Computed values

Within HSE06 hybrid DFT, Ca2CuO3(1 0 0) surface in Immm, No. 71 (6.5 Å film) is found to have a vacuum work function of 2.77 eV. Within DFT (PBEsol), the neutral Ca vacancy (V_Ca) in Ca2MgZnBi4 in I-4m2, No. 119 (32-atom cell) (remark: doubtful) is found to have a density of states N(E) averaged over approximately EF ± 0.4 eV of 0.290 states/eV per atom. Cd substituting for Tl in K2TlInO4 in P2/m (1 in 6) was studied in r2SCAN+D3(BJ)-ATM, where its computed widest band gap in the vicinity of the Fermi level equals 1.612 eV and its computed HOMO-LUMO energy gap ΔEHL equals 0.000 eV. Zr5CdPb3 in P6_3/mcm, No. 193 was studied in LAK (remark: doubtful: it includes the strain energy of another functional's geometry), where its formation energy per atom equals -0.16 eV/atom. LiYF4 in I41/a was studied in WC, where its conduction-band effective mass equals 0.61 m₀. Sn-site Ga (Ga_Sn) in Y4CSn2 in I4/mmm, No. 139 (1 in 10) was studied in HSE06 hybrid DFT, where its substitution energy equals 1.14 eV. Within r2SCAN meta-GGA, GaAl2As2Sb in P1, No. 1 is found to have a unit-cell parameter a of 4.129 Å, a b of 7.154 Å and a unit cell dimension c of 10.92 Å. Pt-site Lu (Lu_Pt) in PtCu3 in Pm-3m, No. 221 (1 in 8) was studied in r2SCAN meta-GGA, where its density of states N(E) averaged over approximately EF ± 0.4 eV equals 0.362 states/eV per atom.